DFT results

1. tetragonal Ag1 Rh3 Sb4 Sr2 (P-4m2, #115): DFT (PBEsol) E_f -0.63 eV/atom
2. monoclinic Ag1 Cs1 S3 Te1 (P2_1/c, #14): PBEsol+D3(BJ) (remark: doubtful: it includes the strain energy of another functional's geometry) E_f -0.52 eV/atom
3. rhombohedral Ag1 Ba1 Zn2 (R3m, #160): DFT (PBEsol) E_f -0.18 eV/atom
4. cubic Pu1 Rh3 (Pm-3m, #221): r2SCAN meta-GGA E_f 0.03 eV/atom [experimental value: formation enthalpy = -198 kJ/mol (298 K, Knudsen effusion mass spectrometry)]
5. tetragonal Cu4 La5 Zn1 (P4/mmm, #123): GAM (remark: doubtful: it includes the strain energy of another functional's geometry) E_f -0.06 eV/atom
6. Al2InGaTe2Se2 (Pm): PET-MAD-S 1.6+D3(BJ) (machine-learned potential) E_f -0.56 eV/atom
7. Ti2Au (I4/mmm): r2SCAN+rVV10 (remark: doubtful: it includes the strain energy of another functional's geometry) E_f -0.39 eV/atom
8. rhombohedral Al2 Mg1 Se4 (R-3m, #166), isolated sheet, 1L nanosheet: r2SCAN+D4 (remark: doubtful: it includes the strain energy of another functional's geometry) E_f -1.12 eV/atom
9. tetragonal Nb1 Ru5 Si4 (P4/mmm, #123): PET-OMAD-S (machine-learned potential) E_f -0.65 eV/atom
10. orthorhombic H3 Li1 O6 Si2 (Fdd2, #43): r2SCAN meta-GGA E_f -2.19 eV/atom
11. tetragonal Al4 Ni3 Ti1 (I4/mmm, #139): r2SCAN+rVV10 (remark: doubtful: it includes the strain energy of another functional's geometry) E_f -0.53 eV/atom
12. orthorhombic Ag1 Cu6 (Immm, #71): PET-OMat-S (machine-learned potential) E_f 0.05 eV/atom
13. Ni5PdFe2 (I4/mmm): HSE06 hybrid DFT (remark: doubtful: it includes the strain energy of another functional's geometry) E_f -0.22 eV/atom
14. MnNi2S6 (C2/m), sheet, 1 layer: rVV10 E_f -0.38 eV/atom
15. monoclinic S1 Se3 Sn2 Sr2 (Cm, #8): r2SCAN meta-GGA E_f -1.42 eV/atom
16. Ge2SnClF7 (Cm): HSE06 hybrid DFT (remark: doubtful: it includes the strain energy of another functional's geometry) E_f -2.10 eV/atom
17. hexagonal Cu1 Te2 Ti6 (P-62m, #189): r2SCAN+SOC (remark: doubtful: it includes the strain energy of another functional's geometry) E_f -0.41 eV/atom
18. rhombohedral Al1 O6 Sc2 V1 (R3, #146): HSE06 hybrid DFT E_f -3.32 eV/atom
19. SrRhBi (P21/m): SG4 (remark: doubtful: it includes the strain energy of another functional's geometry) E_f -0.43 eV/atom
20. monoclinic Ca1 In2 Ni2 (C2/m, #12): rev-vdW-DF2 (remark: doubtful: it includes the strain energy of another functional's geometry) E_f -0.28 eV/atom
21. rhombohedral Be1 S5 Zn4 (R3m, #160): PET-MAD-S 1.6 (machine-learned potential) E_f -1.04 eV/atom
22. tetragonal Al4 Ca2 In1 Pt3 (P-4m2, #115): PET-OMat-S (machine-learned potential) E_f -0.82 eV/atom
23. orthorhombic Ge2 Pd1 Pt2 Si1 Ti3 (Amm2, #38): DFT-LDA (remark: doubtful: it includes the strain energy of another functional's geometry) E_f -0.86 eV/atom
24. hexagonal Pt1 Ru5 (P-6m2, #187): DFT-LDA (remark: doubtful: it includes the strain energy of another functional's geometry) E_f 0.02 eV/atom
25. orthorhombic Ni1 Pd2 V4 (Cmmm, #65): r2SCAN meta-GGA E_f -0.06 eV/atom
26. tetragonal Ge1 In3 (I4/mmm, #139): DFT (PBEsol) E_f 0.10 eV/atom
27. Ca2PdPtAu2Al4 (Amm2): PET-MAD-S 1.6 (machine-learned potential) E_f -0.83 eV/atom
28. NbWCo10Pt2Al2 (Imm2): PET-OMat-S (machine-learned potential) E_f -0.20 eV/atom
29. monoclinic Pb8 S1 Se3 Te4 (Pm, #6): r2SCAN meta-GGA E_f -0.57 eV/atom
30. orthorhombic Pd1 Ru5 Zr6 (Immm, #71): r2SCAN+rVV10 (remark: doubtful: it includes the strain energy of another functional's geometry) E_f -0.68 eV/atom
31. orthorhombic Co1 Ga2 Zr1 (Cmcm, #63): DFT (PBEsol) E_f -0.59 eV/atom
32. Cd5SSeTe3 (R3m): DFT (PBEsol) E_f -0.43 eV/atom